Computed values

Q: What does r2SCAN meta-GGA give for Nb5Ge3B (P63/mcm)?
A: The magnetic moment is 0.00 μB per atom.